crystal & space group & functional & result \\
\hline
ZrSnSiO$_{6}$ & Cccm & r2SCAN+rVV10 & crystallographic density D$_{x}$ 5.49 g/cc; formation energy with respect to competing phases 56 meV/atom; crystal binding energy relative to isolated atoms 6.40 eV per atom \\
2H-WTe$_{2}$ & - & AFQMC on cohesion (against r2SCAN+rVV10) & AFQMC correction to the cohesive energy 0.15 eV per atom \\
ZrIBr & P31m & r2SCAN meta-GGA & computed band gap 0.56 eV \\
Fe3H & I-4m2 & r2SCAN meta-GGA & crystallographic density D$_{x}$ 7.41 g/cc; formation energy with respect to competing phases 30 meV/atom; crystal binding energy relative to isolated atoms 4.05 eV per atom; DOS(E$_{F}$) 0.36 per eV per atom \\
NaCr$_{4}$N$_{4}$(130) surface & I4/m & r2SCAN meta-GGA & specific surface energy 1.15 J/m^2 \\
RuO$_{2}$ & P2$_{1}$/m & r2SCAN meta-GGA & net magnetic moment μ 0.00 μB/atom \\
LiLa$_{3}$HfTiO$_{9}$(010) surface & Pc & r2SCAN meta-GGA & specific surface energy 1.05 J/m^2 \\
MnCuZnP$_{2}$ & P1 & r2SCAN+rVV10 & net magnetic moment μ 0.00 μB/atom \\